Calculated properties

formula  system  functional  remark  nuclear quadrupole coupling constant C_Q of ²H [MHz]  electric field gradient asymmetry parameter
a-InGaZnO₄ at a low density of 5.53 g/cm³  H atom (neighbours Zn at 1.75 Å (which has 4 O), In at 1.95 Å (5 O); nearest O at 2.62 and 2.65 Å) at interstitial H (charge -1; as H on metal; nearest metals Zn at 1.8 Å, In at 1.9 Å, Ga at 2.6 Å, Zn at 2.7 Å and Ga at 3.4 Å)  LAK on r2SCAN geometries  such values missed their lab check, which had only other elements; a learned potential made the glass; usually not the lowest form at this charge  0.062  0.12